First-principles data

With ωB97M-V/SMD//B3LYP-D4 with no outer waters, we obtain for the monoanion [TiO(C2H4NO2)2(OH)]⁻ in water solution (distorted octahedral, singlet, ligand bound by 2 amine N and 2 carboxyl O; ligand, in any protonation state: glycinate) an IAO charge on Ti of 1.34 e, a mean intrinsic atomic orbital charge per glycinate ligand of -0.54 e, an IAO partial charge of the OH ligand of -0.49 e, an IAO-derived charge on the oxo (=O) ligand of -0.76 e and a q_IAO(most positive H) of 0.392 e. Calculations on the In_Hf-Li_i complex in monoclinic hafnium(IV) oxide [P21/c, #14] (charge +1, spin 1/2, about C1 symmetry, nucleus: O with 3 Hf at 2.04 to 2.12 Å, 2.78 Å from the atom with the most spin) with r2SCAN on HSE06 geometries yield an electric quadrupole interaction constant eQV_zz/h of O-17 of 0.80 MHz and a Voronoi atomic spin population ρ of 0.044 electrons. With r2SCAN+rVV10, we obtain for a surface O atom (bonded to H and In, and to Ga of the adsorbate; 0.8 Å above the adsorbate-free surface's top heavy atom) beside the adsorbed product of the step O-H* + GaEt3 → O-GaEt2* + C2H6 on OH-terminated bixbyite In2O3(111) with a bridging OH density of 3.4 nm⁻² (0.56 nm⁻² coverage) (remark: the product may have lower forms) an interatomic distance between bonded O and H atoms of 0.96 Å, an interatomic distance between bonded O and In atoms of 2.18 Å and an O(surface)-Ga(adsorbate) bond distance of 1.97 Å. With r2SCAN, we obtain for V_O with NH added near the interface between amorphous Al2O3 and β-Ga2O3(-201) (1.1 Å on the β-Ga2O3 side of interface 1) (remark: one site in one model; the passivant doesn't stay bonded at the defect; includes a wider rearrangement of the stack; not checked against measurements) an E_bind (>0 = bound) relative to free NH•, charge +2 before and after of 3.67 eV, an E_bind (>0 = bound) relative to free NH•, charge +1 before and after of 4.33 eV and a binding energy (positive if bound) relative to a free NH radical (Fermi level at the VBM of β-Ga2O3) of 3.67 eV. Calculations on the Ge_Si-Mg_Si complex in β-trisilicon tetranitride [P63/m, #176] (charge -1, spin 1/2, about Cs symmetry, nucleus: Ge with 4 N at 1.81 to 1.82 Å, part of the defect, 1.82 Å from the atom with the most spin) with DD-PBE0 on HSE06 geometries yield an e²qQ/h of ⁷³Ge of -11.7 MHz and a Voronoi atomic spin population ρ of -0.002 electrons. With r2SCAN+rVV10, we obtain for an adsorbed Na monomer on the p(2×2) buckled-dimer phase of clean Ge(100) (remark: this method missed its lab check on metal adatoms; it lies within the top layers, so is no ordinary adatom; may depend on the cell and k-mesh) an Ead, free-atom reference (negative for exothermic adsorption) of -2.130 eV. Calculations on the attack of OH⁻, accompanied by N(CH3)4⁺, that cleaves the Si–O bond of Si(OH)F2-OSi(OH)3 (a molecular model of SiO2) in water (3 additional explicit water molecules, 1 M preassociated etchant, associative pathway) with LC-ωPBE-D3(BJ)/SMD//B3LYP-D4 (remark: this method missed its lab check) yield an effective activation Gibbs energy at 25 °C (maximum rise above the lowest preceding minimum, reactants included) of 75.8 kJ mol⁻¹ and a lg(k/s⁻¹) per bond from Eyring theory at 25 °C and c(preassociated etchant) = 1 mol/L of -0.5. Calculations on detachment of acac from SiH2 in SiH2OC(CH3)(CHC(CH3)(O))* on Ru(10-11), with both fragments remaining adsorbed (acac: acetylacetonate) with rev-vdW-DF2 (remark: the barrier may be too low, as DFT didn't follow the whole path) yield a zero-point energy contribution to the forward activation barrier of -0.03 eV.